Simulation summary

amorphous In-Ga-Zn oxide (In:Ga:Zn = 2:3:1), O atom (bonded to 3 Ga at 1.80 to 1.95 Å), defect-free, quenched sample 5
functional: LAK on r2SCAN geometries
remark: such values missed their lab check; a learned potential made the glass
quadrupole coupling C_Q of ¹⁷O: 4.62 MHz

gallium zinc oxide (amorphous, 5 Ga per 1 Zn), O atom (neighbours Ga at 1.83 Å (which has 5 O), Ga at 1.90 Å (4 O), Zn at 1.99 Å (4 O); 1.79 Å from the defect) at an O vacancy with one H 3.9 Å away (charge -1; as H on metal; the missing O was bonded to 2 Ga and 2 Zn; the metals nearest to the vacant site are Ga at 1.4 Å, Ga at 1.7 Å, Ga at 2.1 Å, Ga at 3.0 Å and Ga at 3.6 Å)
functional: HSE06 on r2SCAN geometries
remark: such values missed their lab check; a learned potential made the glass; metals trap two of the electrons
quadrupole coupling C_Q of ¹⁷O: 4.93 MHz
field-gradient asymmetry η: 0.36

amorphous InGaZnO_x (In/Ga/Zn molar ratio 2/1/3), O atom (bonded to 1 In and 3 Zn; 2.63 Å from the defect) at an O vacancy holding one H (charge +1; as H on metal; the missing O was bonded to 3 In and 1 Zn; nearest metals In at 2.0 Å, In at 2.1 Å, Zn at 2.5 Å, In at 2.6 Å and Zn at 3.2 Å)
functional: HSE06 on r2SCAN geometries
remark: such values missed their lab check; a learned potential made the glass
quadrupole coupling C_Q of ¹⁷O: 2.96 MHz

amorphous InGaZnO_x (In/Ga/Zn molar ratio 1/4/1), O atom (bonded to 1 In and 2 Ga; 3.93 Å from the defect) at an O vacancy (charge 0; the missing O was bonded to 1 In and 2 Ga; nearest metals Ga at 1.8 Å, In at 1.8 Å, Ga at 2.6 Å, Ga at 3.3 Å and Ga at 3.3 Å)
functional: r²SCAN
remark: such values missed their lab check; a learned potential made the glass
quadrupole coupling C_Q of ¹⁷O: 6.15 MHz
field-gradient asymmetry η: 0.30

amorphous In-Zn oxide (In:Zn = 5:1), O atom (bonded to 4 In at 2.13 to 2.23 Å) (the lower in coupling of 2 such), defect-free, quenched sample 3
functional: LAK on r2SCAN geometries
remark: such values missed their lab check; a learned potential made the glass; the sign means little, as η is near 1
quadrupole coupling C_Q of ¹⁷O: 1.70 MHz

amorphous Ga2O3 (a-Ga2O3), O atom (bonded to 3 Ga; 3.04 Å from the defect) at an O vacancy with one H 2.1 Å away (charge -1; as H on metal; the missing O was bonded to 3 Ga; the metals nearest to the vacant site are Ga at 1.4 Å, Ga at 1.6 Å, Ga at 2.2 Å, Ga at 3.2 Å and Ga at 3.6 Å)
functional: r²SCAN
remark: such values missed their lab check; a learned potential made the glass; metals trap two of the electrons
quadrupole coupling C_Q of ¹⁷O: 4.75 MHz
field-gradient asymmetry η: 0.49

amorphous InGaZnO_x (In/Ga/Zn molar ratio 5/1/3), O atom (bonded to 2 In and 2 Zn; to 2 In and 3 Zn without the defect; 2.58 Å from the defect) at an O vacancy holding one H (charge -1; as H on metal; the missing O was bonded to 3 In and 1 Zn; nearest metals In at 2.0 Å, In at 2.0 Å, Zn at 2.3 Å, In at 2.5 Å and In at 3.7 Å)
functional: LAK on r2SCAN geometries
remark: such values missed their lab check; a learned potential made the glass; it may ionize in a larger cell; metals trap two of the electrons, and in HSE06 such forms are almost never as stable as charge +1
quadrupole coupling C_Q of ¹⁷O: 1.87 MHz

indium gallium oxide (amorphous, 1 In per 2 Ga), O atom (bonded to 1 In and 2 Ga; 3.95 Å from the defect) at interstitial H (charge -1; as a hydroxyl; nearest metals In at 2.5 Å, In at 2.5 Å, In at 2.5 Å, Ga at 2.9 Å and Ga at 3.1 Å)
functional: HSE06 on r2SCAN geometries
remark: such values missed their lab check; a learned potential made the glass; metals trap two of the electrons, and in HSE06 such forms are almost never as stable as charge +1; includes a lasting rearrangement of the glass
quadrupole coupling C_Q of ¹⁷O: 4.38 MHz

gallium zinc oxide (amorphous, 2 Ga per 1 Zn), O atom (bonded to 3 Ga; 2.64 Å from the defect) at an O vacancy holding one H (charge +1; as H on metal; the missing O was bonded to 2 Ga and 1 Zn; nearest metals Ga at 1.6 Å, Zn at 2.4 Å, Ga at 2.4 Å, Ga at 3.1 Å and Ga at 3.1 Å)
functional: r²SCAN
remark: such values missed their lab check; a learned potential made the glass
quadrupole coupling C_Q of ¹⁷O: 4.91 MHz
field-gradient asymmetry η: 0.44

amorphous Ga-Zn oxide (Ga:Zn = 1:2), O atom (bonded to 1 Ga and 3 Zn; 3.57 Å from the defect) at interstitial H (charge -1; as a hydroxyl; nearest metals Ga at 2.3 Å, Zn at 2.4 Å, Ga at 2.6 Å, Ga at 2.7 Å and Zn at 2.8 Å)
functional: r²SCAN
remark: such values missed their lab check; a learned potential made the glass; it may ionize in a larger cell; metals trap two of the electrons, and in HSE06 such forms are almost never as stable as charge +1
quadrupole coupling C_Q of ¹⁷O: -2.42 MHz
field-gradient asymmetry η: 0.17

amorphous In-Ga-Zn oxide (In:Ga:Zn = 3:1:2), O atom (bonded to 2 In, 1 Ga and 1 Zn; 2.57 Å from the defect) at an O vacancy with one H 2.8 Å away (charge -1; as H on metal; the missing O was bonded to 2 In, 1 Ga and 1 Zn; the metals nearest to the vacant site are In at 1.5 Å, In at 2.1 Å, Zn at 2.2 Å, Ga at 2.2 Å and Ga at 3.4 Å)
functional: LAK on r2SCAN geometries
remark: such values missed their lab check; a learned potential made the glass; metals trap two of the electrons, and in HSE06 such forms are almost never as stable as charge +1
quadrupole coupling C_Q of ¹⁷O: -2.47 MHz

InGaZnO4 quenched into the amorphous state at 3 K ps⁻¹, O atom (bonded to 1 In, 1 Ga and 2 Zn; 3.66 Å from the defect) at interstitial H (charge +1; as a hydroxyl; nearest metals In at 2.6 Å, In at 2.6 Å, In at 2.6 Å, Zn at 2.7 Å and Zn at 3.0 Å)
functional: HSE06 on r2SCAN geometries
remark: such values missed their lab check; a learned potential made the glass
quadrupole coupling C_Q of ¹⁷O: 3.06 MHz

indium gallium oxide (amorphous, 1 In per 1 Ga), O atom (neighbours Ga at 1.83 Å (which has 4 O), Ga at 1.86 Å (5 O), Ga at 2.05 Å (5 O); H at 2.28 Å; 2.28 Å from the defect) at interstitial H (charge -1; as H on metal; nearest metals Ga at 1.5 Å, Ga at 1.7 Å, Ga at 2.9 Å, In at 3.0 Å and In at 3.3 Å)
functional: r²SCAN
remark: such values missed their lab check; a learned potential made the glass; usually not the lowest form at this charge
quadrupole coupling C_Q of ¹⁷O: 5.87 MHz
field-gradient asymmetry η: 0.49

amorphous InGaZnO_x (In/Ga/Zn molar ratio 1/1/2), O atom (neighbours In at 2.04 Å (which has 5 O), In at 2.12 Å (6 O), In at 2.23 Å (6 O), Zn at 2.25 Å (5 O); 3.05 Å from the defect) at an O vacancy (charge +2; the missing O was bonded to 2 In, 1 Ga and 1 Zn; nearest metals In at 2.3 Å, Zn at 2.5 Å, Ga at 2.8 Å, In at 2.8 Å and Ga at 3.0 Å)
functional: LAK on r2SCAN geometries
remark: such values missed their lab check; a learned potential made the glass
quadrupole coupling C_Q of ¹⁷O: -3.45 MHz
field-gradient asymmetry η: 0.56

indium gallium oxide (amorphous, 2 In per 1 Ga), O atom (bonded to 4 In; to 4 In and 1 Ga without the defect; 2.57 Å from the defect) at an O vacancy holding two H (charge 0; as two H on metals; the missing O was bonded to 1 In and 2 Ga; nearest metals Ga at 2.0 Å, Ga at 2.1 Å, In at 2.4 Å, In at 2.9 Å and Ga at 3.6 Å)
functional: r²SCAN
remark: such values missed their lab check; a learned potential made the glass
quadrupole coupling C_Q of ¹⁷O: 1.55 MHz
field-gradient asymmetry η: 0.61

indium zinc oxide (amorphous, 1 In per 3 Zn), O atom (bonded to 3 In and 1 Zn; 3.61 Å from the defect) at an O vacancy holding two H (charge 0; as two H on metals; the missing O was bonded to 1 In and 3 Zn; nearest metals In at 2.0 Å, Zn at 2.1 Å, Zn at 2.1 Å, Zn at 2.3 Å and In at 3.3 Å)
functional: HSE06 on r2SCAN geometries
remark: such values missed their lab check; a learned potential made the glass
quadrupole coupling C_Q of ¹⁷O: -2.14 MHz